With DFT-r2SCAN, we obtain for hexagonal Bi<sub>3</sub>(TeO<sub>6</sub>)(BO<sub>3</sub>) (P6<sub>3</sub>, #173) a formation energy of -1.55 eV per atom.
With DFT-r2SCAN, we obtain for tetragonal Lu<sub>2</sub>Au<sub>3</sub> (I4/mmm, #139) a formation energy of -0.91 eV per atom.
With r2SCAN+rVV10, we obtain for rhombohedral YZnSbTe (R3m, #160) a formation energy of -0.92 eV per atom.
Calculations on KNaSiF6 (P312) with DFT-r2SCAN yield a formation energy of -3.36 eV per atom.